DFT results

Compound  Space group  Theory  Formation enthalpy [eV/atom]
ordered Mg$_{0.25}$Cd$_{0.25}$Zn$_{0.5}$O  Pm, No. 6  DFT-PBEsol  -1.66